DFT results

A Ge–Co defect pair (Ge_Si–Co_i) in c-silicon (charge +1, spin 1, about C2v symmetry, nucleus: Si with 4 Si at 2.35 to 2.39 Å and 1 Co at 2.42 Å, 2.42 Å from the atom with the most spin, mean of 2 alike) was studied in PBEsol on HSE06 geometries, where its net spin on the atom (in its Voronoi cell) equals 0.050 electrons.
Interstitial Ti in 4H-SiC in P63mc (4H polytype, charge 0, spin 1, about Cs symmetry, nucleus: Si with 4 C at 1.80 to 1.98 Å and 1 Ti at 2.20 Å, 2.2 Å from the atom with the most spin) was studied in r2SCAN on HSE06 geometries (remark: the ground state is unsure), where its net spin on the atom (in its Voronoi cell) equals 0.029 electrons.
A F–vacancy defect pair (F_O–V_O) in monoclinic hafnium oxide in P21/c, monoclinic (charge 0, spin 1/2, on the O site with 4 Hf at a mean 2.20 Å and the O site with 3 Hf at a mean 2.08 Å, about C1 symmetry, nucleus: Hf with 6 O at 2.03 to 2.28 Å, 3.28 Å from the atom with the most spin) was studied in HSE06, where its net spin on the atom (in its Voronoi cell) equals 0.069 electrons, its net p spin on the atom (in its PAW sphere) equals 0.001 electrons and its net d spin on the atom (in its PAW sphere) equals 0.048 electrons.
Within DD-PBE0 on HSE06 geometries, a Zn atom occupying a Si lattice site in beta-silicon nitride (charge 0, spin 1, about Cs symmetry, nucleus: Si with 4 N at 1.66 to 1.76 Å, 3.52 Å from the atom with the most spin, mean of 2 alike) is found to have a net spin on the atom (in its Voronoi cell) of 0.001 electrons.
Within PBEsol on HSE06 geometries, As on Si's site in α-quartz SiO2 in P3221 (charge 0, spin 1/2, about C2 symmetry, nucleus: Si with 4 O at 1.61 to 1.63 Å, 3.13 Å from the atom with the most spin, mean of 2 alike) (remark: this charge is never the stable one) is found to have a net spin on the atom (in its Voronoi cell) of 0.002 electrons.